Calculated properties

Crystal & Space group & System & Theory & Remark & Result \\
\hline
unmodified WO$_{3}$(001) in the monoclinic phase & - & ordered monolayer of the sulfonic acid C4H10O3S (R-SO3H → RSO3* + H*, R = butyl, H* on a surface anion), Γ = 3.69 molecules nm⁻², 2/cell & BEEF-vdW on rev-vdW-DF2 geometries & this kind of calculation missed its lab check; such changes were mostly too negative; protons moved, so the layer isn't quite the equation's product & change in work function on coating (the step in the vacuum level, with no band bending) -0.95 eV \\
surface reaction MoO(OH)Cl$_{2}$_ads → MoO$_{2}$Cl$_{2}$_ads + H_ads on single-crystal Mo(110) & - & - & harmonic transition-state theory on RPBE//rev-vdW-DF2 & - & log10 of the forward rate constant in s⁻¹ (200 °C) 9.3; log10 of the forward rate constant in s⁻¹ (300 °C) 9.9; log10 of the forward rate constant in s⁻¹ (400 °C) 10.4; log10 of the backward rate constant in s⁻¹ (300 °C, per site at unit coverages) 0.1 \\
am-InGaZnO$_{4}$ & - & Zn atom (bonded to 5 O at 1.93 to 2.25 Å), quenched sample no. 1, free of defects & DFT-r2SCAN & such values missed their lab check; a learned potential made the glass & quadrupole coupling C_Q of ⁶⁷Zn -19.9 MHz; field-gradient asymmetry η 0.89 \\
H-covered Si0.5Ge0.5(001)-2×1, strained to the lattice of Si (−2.0%) & - & reaction Ge2H6(g) + H* → GeH3* + GeH4(g) (exchange with a surface group; the molecule's Ge atom gives one of its own H atoms to the leaving group, and takes the surface's) at a surface Si atom, 2.36 nm² cell & transition-state theory on r2SCAN+rVV10 & not checked against measurements; a lower path may exist; one random arrangement of the alloy & log10 of the rate of crossing the barrier in s⁻¹ (from the gas at 1 Torr, per free site, 400 °C) -8.3; log10 of the rate of crossing the barrier in s⁻¹ (from the gas at 1 Torr, per free site, 600 °C) -5.7; log10 of the rate of crossing the barrier in s⁻¹ (from the gas at 1 Torr, per free site, 800 °C) -4.0; log10 of the rate of crossing the barrier in s⁻¹ (from the gas at 1 Torr, per free site, 1000 °C) -2.9; log10 of the rate constant of crossing the barrier in s⁻¹ (from the adsorbed state, 400 °C) 0.4; log10 of the rate constant of crossing the barrier in s⁻¹ (from the adsorbed state, 600 °C) 3.4 \\
free-standing (100) slab of monoclinic (P21/c) Hf$_{0.5}$Zr$_{0.5}$O$_{2}$ with 6 cation layers & - & interleaved Hf and Zr planes, top and bottom surfaces each with 3 H$_{2}$O adsorbed per 27 Å² cell & one-shot HSE06 on r2SCAN+rVV10 orbitals and geometries & not checked against measurements; some molecules are loosely bound and turn easily; sensitive to the arrangement of H; the k-mesh can miss a band edge & ionisation energy (mean of both faces) 7.27 eV; electron affinity (mean of both faces) 1.65 eV; calculated band gap (counting any surface states) 5.62 eV \\
the gas-phase dissociative electron attachment e⁻ + TaCl5(CO) → TaCl4(CO) + Cl⁻ & - & - & ωB97M-V//ωB97X-D3(BJ) & not checked against measurements & thermochemical threshold energy at 0 K -0.17 eV \\
OH-terminated amorphous Ta$_{2}$O$_{5}$ (4.7 OH nm⁻²) & - & reaction O-H* + HfCl4 → O-HfCl3* + HCl at a full inhibitor layer of trimethoxy(propyl)silane (bound by Si(nPr)(OMe)3 + H* → SiC5H13O2* + CH4O; 1.6 per nm²), less one molecule per cell,, 1.27 nm² surface unit cell, gas-phase pressure of 10 Pa & transition-state theory on HSE06-D3(BJ)//r2SCAN+rVV10 & not checked against measurements; one patch of a glass that a learned potential made; the slab has a lower form; with estimated vibrations & log10 of the net rate per site in s⁻¹, ignoring competing reactions (150 °C) 4.1; log10 of the net rate per site in s⁻¹, ignoring competing reactions (250 °C) 4.1; log10 of the net rate per site in s⁻¹, ignoring competing reactions (350 °C) 4.1 \\
Si$_{2}$CN$_{4}$ & Aea2 & B replacing N, 8b site, CN = 1 (C), d$_{avg}$ = 1.21 Å & DFT-r2SCAN & the spin is unsure & unpaired electrons (charge +2) 0.0; unpaired electrons (charge +1) 1; unpaired electrons (charge 0) 2; unpaired electrons (charge -1) 1; unpaired electrons (charge -2) 0.0; local moment on the B atom (charge +1, in its PAW sphere) 0.25 μB \\